orthorhombic HgP2 (Pna21), uniaxially strained by +0.75% along [001] by r²SCAN → theoretical electronic band gap 1.46 eV
K2Pb2Se3 (C2/m) by TM → average volume per atom 36.5 Å^3/atom
tetragonal Lu2VAsO8 (I-4m2) by r²SCAN → ε_s 10.5
TaMoSe3Te (P3m1) by r²SCAN+D3(BJ) → average volume per atom 22.4 Å^3/atom
rhombohedral Ga2Al5As2Sb5 (R3m), uniaxially strained by -1.2% along [0001] by PET-OMat-S (machine-learned potential) → strain-induced change in total energy 1.271 meV/atom, longitudinal stress in uniaxial tension (+) or compression (−) -1.183 GPa
Te (P3121), at 1.5 GPa by GGA-PBEsol → incompressibility 47 GPa; vs expt.: Te (P3121) at ambient pressure: bulk modulus 23 GPa (298 K, isothermal)
orthorhombic Ba2Se2S (Cmc21) by r²SCAN → mean nearest-neighbor distance d_NN(S) 2.314 Å
cubic TaCu2In (Fm-3m) by HSE → average volume per atom 15.4 Å^3/atom